Simulation summary

[r2SCAN+rVV10] Ba2Ca2Sb2S (space group I4/mmm): field gradient Vzz (S) = 1.74 ×10²¹ V/m², field gradient's asymmetry (S) = 0.00, quadrupole coupling size (S) = 2.93 MHz, highest NQR line (S) = 1.46 MHz